First-principles data

## In2AlP3 (#119)
HSE06 results
theoretical minimum direct band gap: 2.003 eV

## Bi2Te3, two-dimensional structure, uniaxial strain of +2% parallel to the shortest primitive vector
HSE06@PBE results
theoretical minimum direct band gap: 1.720 eV